DFT results

Compound	Space group	Functional	Computed E$_g$ [eV]
MnCu4In	P63mc	HSE06 hybrid DFT	0.00